DFT results

1. dissociation of GeH$_3$I into GeH$_3$ and I in the gas phase: r2SCAN-D4//ωB97X-D3(BJ) (remark: not checked against measurements) 0 K bond dissociation energy 2.79 eV
2. otherwise uncovered silicon (001) surface with 2×1 periodicity, reaction SiH2Cl* → SiHCl* + H* (decomposition of an adsorbed fragment; the group's H moves to a surface Si atom that is bonded to its site, and its Si atom bonds to a surface Si atom that is bonded to its site) at neighbouring atoms of two dimers in one row (Si-SiH2Cl and Si-Cl), 2.36 nm² cell: r2SCAN+rVV10 (remark: a bare dimer is flat rather than buckled in some state) change in activation barrier due to zero-point energy -0.04 eV, difference in zero-point energy between products and reactants (products minus reactants) -0.01 eV